Simulation summary

Crystal & Space group & Case & Theory & Remark & Electronic DOS in a window of about ±0.2 eV centered on the Fermi energy [states/eV per atom] \\
\hline
Sn₇C & Cm, No. 8 & - & DFT (PBEsol) & - & 0.265 \\
ordered Ba₀.₅Sr₀.₅TiSe₃ & P4/mmm, No. 123 & at 2 GPa & DFT (PBE) & doubtful & 0.323 \\